CaScIrO6(0001) surface (space group P-31c), terminated by half a layer of Ca over 3 O
functional: DFT-r2SCAN
work function: 6.69 eV